Simulation summary

Task: estimate the hybrid DFT (HSE06) result for strontium acetylide (C2/m, no. 12).
Answer: calculated band gap 3.60 eV

Q: What does r²SCAN+rVV10 give for Co1 Ge1 Pt3 Si3 (Pm, no. 6)?
A: The calculated band gap is 0.00 eV.

Q: What does DFT (PBEsol) give for Ag1 Pt1 Sr2 (R3m, no. 160) (remark: doubtful)?
A: The mean Fermi velocity is 4.555 10⁵ m/s.

Q: What does DFT (r2SCAN) give for Si1 Sn1 (I-4, no. 82) (under biaxial strain of -1.6% in the (001) plane)?
A: The electron effective mass is 0.26 electron masses.

Q: What does MACE-MPA-0 (machine-learned potential) give for Ag3 Al6 Cu1 (P3m1, no. 156)?
A: The volume is 17.5 Å³ per atom.

Q: What does DFT (r2SCAN) give for Cd4 Se5 Sn1 (R-3m, no. 166)?
A: The density is 6.718 g/cm³, the mean distance to the nearest neighbour is 2.859 Å, the lattice constant a is 4.071 Å, the lattice constant c is 49.77 Å and the mean distance from the Se site to its 6 nearest neighbours is 2.877 Å.

Task: estimate the DFT (PBEsol) result for Ba1 O4 (C2/c, no. 15).
Answer: formation energy -1.12 eV per atom

Q: What does PET-OMAD-S (machine-learned potential) give for As1 K2 P1 Si1 (Ima2, no. 46)?
A: The volume is 27.9 Å³ per atom.